Simulation summary

formula & case & functional & remark & Bader charge of O (ground state) [e] & Bader charge of O (with the core hole, counting its charge) [e] \\
\hline
Mo(110), with half a layer of O in threefold hollows (2×1) & surface O atom (bonded to 3 Mo, and to Al of the adsorbate; 0.1 Å above the adsorbate-free surface's top heavy atom) beside intact adsorbed AlMe2(OiPr), coverage 0.89 per nm² & r²SCAN on r²SCAN+rVV10 geometries & at best metastable, as a reacted form is lower & -1.32 & -0.87 \\